Simulation summary

Pd2AlSn4 (R-3m); r²SCAN; N(EF) including spin-orbit coupling 0.36 per eV per atom
CoPd2Pt2 (I4/mmm); r²SCAN; N(EF) including spin-orbit coupling 0.92 per eV per atom
CrPt8Ga2 (C2/m); r²SCAN; N(EF) including spin-orbit coupling 0.69 per eV per atom
Sr2AuO3 (Immm); r²SCAN; N(EF) including spin-orbit coupling 0.07 per eV per atom